r2SCAN+U shifted to the HSE06 gap predicts that CrScSr₂O₆ (space group C2/m) has a static index of refraction (electronic only) of 2.64, an ion-clamped dielectric constant of 6.97, a n(589 nm) of 2.22, a long-wavelength birefringence of 0.206, an optical birefringence at 589 nm of 0.565 and an optical absorption edge at 1 μm⁻¹ (direct transitions only) of 1.61 eV.

r2SCAN+rVV10 predicts that TlSe-type InGaSe2 (space group I4/mcm) has an EFG Vzz (In) of -22.4 ×10²¹ V/m², a quadrupole asymmetry parameter for indium of 0.00, a modulus of the indium nuclear quadrupole coupling e²Qq/h of 417 MHz, a highest nuclear quadrupole resonance frequency of indium of 69.6 MHz, an EFG Vzz (Ga) of -0.26 ×10²¹ V/m² and a quadrupole asymmetry parameter for gallium of 0.00.